First-principles data

(110)-oriented Ba$_{2}$PoMnO$_{6}$ surface (Fm-3m), 8.7 Å thick by r2SCAN (remark: not the ground state) -> work function φ 4.31 eV
(110)-oriented AlNiS$_{2}$ surface (I-42d), 5.5 Å thick by PBEsol -> work function φ 5.31 eV
(100)-oriented ScYTe surface (P4/nmm), 12.6 Å thick by PBEsol -> work function φ 3.35 eV
PtIrGe$_{4}$, film, in (110) orientation,, film thickness ~8 Å by optB88-vdW -> work function φ 4.90 eV
(110)-oriented SnCuRhTi surface (F-43m), 4.4 Å thick by r2SCAN -> work function φ 4.42 eV
(110)-oriented Pd$_{3}$CrTi$_{4}$ surface (P4/mmm), 6.2 Å thick by PBEsol -> work function φ 4.32 eV
MgB2, (10-11) film, about 11 Å thick by PBEsol -> work function φ 3.61 eV
Sc4Pt2CuZn (R-3m), (11-20) surface, 11.5 Å film by HSE06 -> work function φ 3.71 eV